Simulation summary

crystal & case & functional & mag. moment on the SiF (atomic spheres, 107.8 fs) [μB] & mag. moment on the SiF (atomic spheres, 136.3 fs) [μB] & mag. moment on the SiF (atomic spheres, 170.8 fs) [μB] \\
\hline
2×1 reconstructed Si$_{0.5}$Ge$_{0.5}$(100) surface, each dimer atom bearing one H, with F substituted for H at a density of 1.6 per square nanometre & recoil ejection of SiF from the surface, single trajectory, E$_{recoil}$ = 7.872 eV, SiF kicked collectively along the outward normal, 1 Si–Si + 2 Si–Ge bonds to the surface, Si depth 1.55 Å below the top atom, cell area 1.22 nm², 0 K & r2SCAN molecular dynamics & 0.17 & 0.22 & 0.24 \\